* HfMoS₂TeSe [Imm2]: PET-MAD-S 1.6 (machine-learned potential) V/N 23.2 A^3/atom
* Zr₄SnSe₁₀ [C2/m], isolated sheet, 1L nanosheet: r2SCAN+D3(BJ) energy of cleavage 0.33 J/m²